SrNi2As2 (No. 139), at the r2SCAN equilibrium geometry
functional: LAK
ballistic conductance per area (across the (001) plane): 0.413 ×10¹⁵ S/m²
ballistic conductance per area (across the (100) plane): 0.716 ×10¹⁵ S/m²
ballistic conductance per area (across the (110) plane): 0.701 ×10¹⁵ S/m²
ballistic conductance per area (across the (101) plane): 0.690 ×10¹⁵ S/m²
ballistic conductance per area (across the (111) plane): 0.689 ×10¹⁵ S/m²